At the r²SCAN+rVV10 level, a free-standing (10-10) film of hexagonal La2O3, space group P-3m1, 4 cation layers thick (indexed with a = 3.9 Å, b = 3.9 Å, c = 6.1 Å, (2×1) slab, each surface with 5 adsorbed H2O per 48 Å²) (remark: not checked against measurements) shows an average M–OH bond length for surface OH coordinated to 5 cations of 2.73 Å, an average Bader charge per surface OH group with 5 cation neighbors of -0.77 e, an average bond length d_avg between surface H2O and its 1 coordinating cation of 2.73 Å and an average q_Bader of surface H2O bound to 1 cation of -0.03 e.